{"compound": "clean bixbyite In2O3(111) surface", "system": "O atom (bonded to C, and to In of the surface; accepting an H bond from O) of intact adsorbed hexafluoroacetylacetone (enol), adsorbed at an areal density of 0.56/nm²", "method": "r2SCAN ΔSCF on r2SCAN+rVV10 geometries", "remark": "its lab check passed, but had no case like this", "core-level O 1s binding energy (from the vacuum level of the adsorbate-free surface, calibrated to one measured line) [eV]": 536.74, "core-level O 1s binding-energy shift (relative to the substrate's own line) [eV]": 1.80, "initial-state part of the O 1s shift (relative to the substrate's own line) [eV]": 0.60, "final-state (screening) part of the O 1s shift (relative to the substrate's own line) [eV]": 1.20}
{"compound": "hydroxylated wurtzite ZnO(0001), OH_br density = 5.6 nm⁻² (br = bridging)", "system": "reaction O-H* + Ta(NMe2)5 → O-Ta(NMe2)4* + HNMe2 (first ligand exchange), surface cell area 1.08 nm²", "method": "RPBE//r2SCAN+rVV10", "remark": "r2SCAN+rVV10 missed its lab check on barriers; the polar slab has an unscreened field", "activation barrier (from the adsorbed state) [eV]": 0.24, "transition-state energy (relative to the separated reactants) [eV]": 1.37, "reverse barrier (from the adsorbed products) [eV]": 0.20}
{"compound": "indium zinc oxide (amorphous, 1 In per 5 Zn)", "system": "Zn atom (bonded to 4 O; 2.41 Å from the defect) at interstitial H (charge -1; as a hydroxyl; nearest metals Zn at 2.4 Å, Zn at 2.4 Å, Zn at 2.5 Å, Zn at 2.6 Å and Zn at 2.6 Å)", "method": "HSE06 on r2SCAN geometries", "remark": "such values missed their lab check; a learned potential made the glass; it may ionize in a larger cell; metals trap two of the electrons, and in HSE06 such forms are almost never as stable as charge +1; includes a lasting rearrangement of the glass", "quadrupole coupling C_Q of ⁶⁷Zn [MHz]": -26.4}
{"compound": "bare (101) surface of anatase TiO2", "system": "reaction SiCl3* → SiCl2* + Cl* (further dissociation; following Si2Cl6 → SiCl3* + SiCl3*; the grafted Si is bonded to one O of the surface; SiCl3 = trichlorosilyl), surface cell area 1.16 nm²", "method": "r2SCAN+rVV10", "remark": "other bonds change too", "Cl-Ti distance at the transition state (a bond that the reaction forms) [Å]": 2.80, "Si-O distance at the transition state (a bond that the reaction forms) [Å]": 2.36, "Si-Cl distance at the transition state (a bond that the reaction breaks) [Å]": 2.14, "lower bound on the transition state's imaginary frequency [cm-1]": 208}
{"compound": "amorphous Ga-Zn oxide (Ga:Zn = 1:5)", "system": "Zn atom (bonded to 4 O; 3.92 Å from the defect) at an O vacancy holding one H (charge -1; as H on metal; the missing O was bonded to 1 Ga and 3 Zn; nearest metals Ga at 1.6 Å, Zn at 1.8 Å, Zn at 2.1 Å, Zn at 2.7 Å and Ga at 3.2 Å)", "method": "r2SCAN", "remark": "not checked against measurements; a learned potential made the glass; metals trap two of the electrons, and in HSE06 such forms are almost never as stable as charge +1; without the cell's charged background, about 0.2 eV higher per unit of positive charge; with the core hole its sign may differ", "initial-state Zn 1s binding-energy shift (relative to its element's mean in the defect-free film) [eV]": -0.36, "initial-state Zn 1s binding-energy shift (relative to the same atom without the defect) [eV]": -0.07}
{"compound": "RhCl3* → RhCl2* + Cl* on Rh(111) already carrying 9.9 × 10¹⁴ CO/cm²", "system": "1.01 nm² surface supercell", "method": "harmonic transition-state theory on r2SCAN+rVV10//rev-vdW-DF2", "remark": "the same calculation in rev-vdW-DF2 missed its lab check on clean surfaces' barriers; the slab's lower magnetic state isn't used; may be too fast, as any rise to the separated fragments isn't counted", "log10 of the forward rate constant in s⁻¹ (200 °C)": 6.3, "log10 of the forward rate constant in s⁻¹ (300 °C)": 7.5, "log10 of the forward rate constant in s⁻¹ (400 °C)": 8.4, "log10 of the reaction probability per collision from the gas (300 °C, if the layer doesn't block it)": 0.0}
{"compound": "interstitial O in amorphous In-Ga-Zn-O with an In:Ga:Zn atomic ratio of 10:1:1", "system": "site that relaxes to a peroxide ion in charge state 0, with one O bonded to In at 2.12 Å and Ga at 2.15 Å and the second O to two In at 2.17 and 2.18 Å, EF = E_CBM, μ referenced to ½O2", "method": "HISS", "remark": "a learned potential made the glass; not checked against measurements, and a related check on crystals missed; one site in one model; includes a lasting rearrangement of the glass", "formation energy (charge -2) [eV]": -1.48}
{"compound": "amorphous InGaZnO4 surface carrying 6.9 × 10¹⁴ OH/cm²", "system": "band of the symmetric Si-O stretch of O bonded to Ga and Si (mixed with the Ga-O stretch of O bonded to Ga and Si; one mode per cell) at the reacting site after the step O-H* + O-SiH2(NHtBu)* → (O)2SiH2* + tBuNH2 (earlier: SiH2(NHtBu)2 binds at O-H and loses NHtBu as tBuNH2), 1.2 nm² supercell", "method": "r2SCAN+rVV10", "remark": "such values missed their lab check in r2SCAN+rVV10; one small patch, and a learned potential made the glass; the product may have lower forms", "harmonic wavenumber [cm-1]": 957, "harmonic wavenumber with D in place of H [cm-1]": 955}
{"compound": "hydroxylated α-Al2O3(0001) surface with 15.3 nm⁻² of bridging OH", "system": "reaction O-H* + As(NMe2)3 → O-As(NMe2)2* + HNMe2 (first ligand exchange), 1.37 nm² surface cell", "method": "RPBE//r2SCAN+rVV10", "remark": "not checked against measurements; includes a rearrangement after desorption", "desorption energy of the gaseous product [eV]": -1.51}
{"compound": "Ru", "space_group": "P6_3/mmc", "system": "ordered alloy with beryllium at a site fraction x = 1/16 on the ruthenium sublattice, neutral Ru15Be supercell, space group P-6m2, uniaxial tension along [0001], all other stress components relaxed", "method": "r2SCAN", "remark": "run without spin, though a magnetic state lies lower at the highest stress", "volume change (at 1% tensile strain) [%]": 0.5, "volume change (at 2.5% tensile strain) [%]": 1.3, "volume change (at 5% tensile strain) [%]": 2.7, "volume change (at 7.5% tensile strain) [%]": 4.2, "volume change (at 10% tensile strain) [%]": 5.7, "volume change (at 12.5% tensile strain) [%]": 7.0}
{"compound": "zincblende BP", "space_group": "F-43m", "system": "arsenic interstitial defect, 1E20 defects/cc, defect charge +1, free-carrier scattering off", "method": "r2SCAN + T-matrix and Boltzmann transport", "remark": "this method missed its lab check on dopants that give free carriers", "reduction of the lattice thermal conductivity at 300 K [%]": 77, "added thermal resistivity at 300 K [m K/kW]": 6.9}
{"compound": "clean InP(001)-2×4 with mixed dimers", "system": "reaction NH3(g) → NH2* + H* (dissociative adsorption; NH2 goes to the In atom and H to the P atom) at the two atoms of one dimer (bare In and bare P), 2.77 nm² cell", "method": "r2SCAN+rVV10", "remark": "charges from the smooth valence density", "total Bader charge of the atoms that came from the gas (at the transition state) [e]": -0.36, "total Bader charge of the atoms that came from the gas (with the products adsorbed) [e]": -0.95}